DFT results

Formula  Space group  Case  Method  Remark  Result
Al₂In₄NP₅  #6  Sn at the P position (site 4 of 5), 1 of 10 replaced  vdW-DF-cx  doubtful: the moment doesn't fit the electron count, so bands are partly filled on this k-mesh  net spin magnetic moment per cell 0.556 μB; largest single-site spin moment (m_max) 0.180 μB
Lu₂O₇Si₂  #12  In at the Si position, 1 of 8 replaced  GGA-PBEsol  -  net spin magnetic moment per cell 1 μB; largest single-site spin moment (m_max) 0.230 μB
AgLiO₄Sr₂  #123  neutral Ag vacancy, 32-atom supercell  PBEsol+SOC  -  net spin magnetic moment per cell 2.998 μB; largest single-site spin moment (m_max) 0.498 μB; maximum on-site orbital magnetic moment (absolute value) 0.011 μB
K₂PbSSe  #2  As at the Se position, 1 of 6 replaced  DFT-LDA  -  net spin magnetic moment per cell 1 μB; largest single-site spin moment (m_max) 0.519 μB
monoclinic Ba₂CuO₇Si₂  -  neutral Ba vacancy, 24-atom supercell  r²SCAN  -  net spin magnetic moment per cell 0.000 μB; largest single-site spin moment (m_max) 0.000 μB
Al₂CaO₄  #11  Hg at the Al position (site 2 of 2), 1 of 16 replaced  GGA-PBEsol  -  net spin magnetic moment per cell 1 μB; largest single-site spin moment (m_max) 0.251 μB
Al₂GaIn₃N₆  #146  neutral In vacancy, 24-atom supercell  r²SCAN+D3(BJ)  -  net spin magnetic moment per cell 3 μB; largest single-site spin moment (m_max) 0.621 μB
RbS₂Tb  #166  Cs at the Rb position, 1 of 7 replaced  r²SCAN  -  net spin magnetic moment per cell 42 μB; largest single-site spin moment (m_max) 5.810 μB
6H-SZn  -  Sb at the Zn position (site 2 of 3), 1 of 18 replaced  DFT-LDA  -  net spin magnetic moment per cell 1 μB; largest single-site spin moment (m_max) 0.679 μB
Hf₂S₁₀VZr₂  #12  Ti at the Zr position, 1 of 4 replaced  TASK  -  net spin magnetic moment per cell 2 μB; largest single-site spin moment (m_max) 1.381 μB
CrGaMgS₄  #74  neutral Mg vacancy, 28-atom supercell  GGA-PBEsol  -  net spin magnetic moment per cell 10 μB; largest single-site spin moment (m_max) 2.456 μB
SnSiGe2  Pmm2  neutral Ge vacancy (site 3 of 6), 32-atom cell  SCAN  doubtful  net spin magnetic moment per cell 0.000 μB